Formula & Case & Method & Remark & Overall reaction energy, normalised to the number of atoms removed [eV] \\
\hline
SnF$_4$(001) & reaction Sn* + 4 F* + Hhfac(g) → Sn vacancy + SnF3(hfac)(g) + HF(g) at a top Sn atom (originally bonded to 6 F), lateral cell area of 1.65 nm² & ωB97M-V//r²SCAN+rVV10 & r2SCAN+rVV10 missed its lab check on which materials etch & 4.10 \\